Calculated properties

At the r2SCAN+rVV10 level, ScGaAl2N4 (Cmmm) shows a hole mass (harmonic mean over directions) of 0.599 m_e.
At the r2SCAN level, SrSn5 (P6/mmm) shows a resistivity times mean free path, ρλ (along c) of 22.93 10⁻¹⁶ Ω m².
At the r2SCAN+D4 level, In2Al2PAs3 (P-4m2) ((110) biaxial strain, ε = -1%) shows a volume of 24.4 Å³/atom.
At the HSE06 level, LiZrPdIn (F-43m) shows a calculated smallest direct gap of 1.438 eV.